TaVO5 (No. 62), palladium at the vanadium position (Pd_V), 1/4 substitution by GGA-PBEsol → substitution energy 10.9 eV
HfCoGe (P4/nmm), Si substituting for Ge, 1 in 8 by LDA (remark: doubtful: it includes the strain energy of another functional's geometry) → substitution energy -0.5 eV
ScRhPtSn (I-4m2), Ag substituting for Rh, 1 in 8 by r2SCAN+rVV10 → substitution energy 1.5 eV
hcp nickel, substitutional copper dopant (Cu_Ni), 1/36 substitution by PET-OMat-S (machine-learned potential) → substitution energy 0.2 eV
Cu3Au-type VIr3, palladium at the iridium position (Pd_Ir), 1/24 substitution by vdW-DF-cx (remark: doubtful: it includes the strain energy of another functional's geometry) → substitution energy 0.6 eV
rhombohedral perovskite potassium niobate, cesium at the potassium position (Cs_K), 1/9 substitution by HSE (remark: doubtful: it includes the strain energy of another functional's geometry) → substitution energy 1.5 eV
Fe3B4 (No. 71), sulfur at the boron position (S_B) (9-fold site), 1/20 substitution by PET-OMat-S (machine-learned potential) → substitution energy 2.8 eV
Ti3Ni4Si4 (C2/m), Mn substituting for Ti (6-fold site), 1 in 9 by r2SCAN+rVV10 → substitution energy 1.5 eV
V2MoSi (No. 131), hafnium at the vanadium position (Hf_V), 1/16 substitution by LDA (remark: doubtful: it includes the strain energy of another functional's geometry) → substitution energy 0.9 eV
Co2Al5 (P63/mmc), Ga substituting for Co (12-fold site), 1 in 8 by AM05 (remark: doubtful: it includes the strain energy of another functional's geometry) → substitution energy 2.5 eV
Sb4Te3 (No. 166), palladium at the antimony position (Pd_Sb) (6-fold site), 1/16 substitution by r²SCAN → substitution energy 0.1 eV
full-Heusler Co2FeSi, lithium at the silicon position (Li_Si), 1/8 substitution by HSE → substitution energy 2.1 eV
Y3SnTe2 (No. 15), phosphorus at the tellurium position (P_Te) (site 2 of 2), 1/12 substitution by GGA-PBEsol → substitution energy -0.3 eV
LiAg3Br4 (I-42m), Pb substituting for Li, 1 in 4 by PET-OMat-S+D3(BJ) (machine-learned potential) → substitution energy 2.6 eV
Zr4RhGe (No. 97), antimony at the germanium position (Sb_Ge), 1/4 substitution by r²SCAN → substitution energy 0.4 eV
Ta2Cr (No. 139), titanium at the chromium position (Ti_Cr), 1/9 substitution by HSE → substitution energy -0.1 eV
wolframite-type magnesium tungstate, arsenic at the tungsten position (As_W), 1/8 substitution by r2SCAN+D3(BJ)-ATM (remark: doubtful: it includes the strain energy of another functional's geometry) → substitution energy 6.5 eV
Fe2AlB2 (No. 127), cadmium at the aluminum position (Cd_Al), 1/6 substitution by mBEEF (remark: doubtful: it includes the strain energy of another functional's geometry) → substitution energy 3.5 eV
Ba5CaMg4 (No. 123), silver at the magnesium position (Ag_Mg) (site 2 of 2), 1/16 substitution by PET-MAD-S 1.6 (machine-learned potential) → substitution energy -0.2 eV
Hf4TaSe10 (No. 2), lanthanum at the hafnium position (La_Hf) (site 1 of 2), 1/8 substitution by vdW-DF-cx (remark: doubtful: it includes the strain energy of another functional's geometry) → substitution energy 0.0 eV
RbBr2Cl (No. 2), selenium at the bromine position (Se_Br) (4-fold site), 1/12 substitution by GGA-PBEsol → substitution energy 1.4 eV
SnSb2Te4 (R-3m), Bi substituting for Sn, 1 in 4 by r²SCAN (remark: doubtful: it includes the strain energy of another functional's geometry) → substitution energy 0.7 eV
V3MnIr4 (No. 65), silver at the iridium position (Ag_Ir) (site 2 of 2), 1/16 substitution by PET-OMat-S (machine-learned potential) → substitution energy 2.0 eV
3R-niobium diselenide, sulfur at the selenium position (S_Se) (site 1 of 2), 1/32 substitution by rVV10 → substitution energy -0.6 eV